First-principles data

- isolated system of one neutral sulfur atom and one neutral potassium atom, lowest electronic state obtained, classical binary collision, repulsive part of the potential only, energy in the centre-of-mass frame: scalar-relativistic MP2 (remark: not checked against measurements) momentum-transfer cross section (at 100 eV) 3.41 Å², momentum-transfer cross section (at 300 eV) 1.97 Å², momentum-transfer cross section (at 1000 eV) 0.850 Å², momentum-transfer cross section (at 3000 eV) 0.367 Å²
- gaseous ZnEtPh, name: ethyl(phenyl)zinc: ωB97M-V//ωB97X-D3(BJ) C 2p share of the orbital emptied by vertical ionization 98 %, root-mean-square radius of the orbital emptied by vertical ionization 1.8 Å
- pseudomorphic Pd on Au(100): rev-vdW-DF2 (remark: the same calculation in r2SCAN+rVV10 missed its lab check on wetting) energy per atom to add monolayer 1 from the unstrained bulk metal (negative if it wets) 0.28 eV, energy per atom to add monolayer 2 from the unstrained bulk metal 0.05 eV, energy per atom to add monolayer 3 from the unstrained bulk metal 0.02 eV, change in surface energy from the first monolayer, against the bulk metal 0.52 J/m², binding energy per atom of the first monolayer against free atoms (positive if bound) 3.75 eV, energy per atom to bury the first monolayer under the substrate's top layer -0.47 eV
- Pbcn ZrO$_2$ (111) slab in vacuum (3 cation layers), Miller indices referred to a 5.0 × 5.6 × 5.2 Å cell, clean surface: r2SCAN+rVV10 (remark: not checked against measurements; the Pbcn crystal isn't quite a minimum; the film left that phase as it relaxed, and what it became depends on the search) effective coordination number in cation layer 1 (counted from the surface, mean of both faces) 5.4, effective coordination number in cation layer 2 (counted from the surface, mean of both faces) 6.5